Computed values

1. SnZrO4 [C2/c]: SevenNet-0 (machine-learned potential) volume 12.0 Å³/atom
2. ordered CdS0.2Te0.2Se0.6 [Cm]: GGA-PBEsol volume 22.8 Å³/atom
3. Pt3Al3Ti2 [Pmmn]: PET-OMAD-S (machine-learned potential) volume 15.1 Å³/atom
4. Sn2RbBr5 [I4/mcm]: vdW-DF-cx volume 31.6 Å³/atom